hydroxylated α-cristobalite SiO<sub>2</sub>(101) with 4.9 single silanols per nm², reaction O-Mn(C5H5)* + H2 → O-MnH* + CpH (co-reactant's ligand exchange; following O-H* + MnCp2 → O-Mn(C5H5)* + CpH; the grafted Mn is bonded to one O and one OH of the surface), 1.63 nm² cell by RPBE//r2SCAN+rVV10 (remark: r2SCAN+rVV10 missed its lab check on barriers; a lower path may exist; a second program differs on some of this step's energies; the reference surface isn't in its lowest form; the reference surface relaxed to a lower form) => activation barrier from the adsorbed state 1.01 eV, E<sub>TS</sub> relative to separated reactants 1.09 eV, backward barrier from the adsorbed products 0.58 eV, ΔE‡_overall, largest rise from any state to a subsequent one, desorption step included 1.09 eV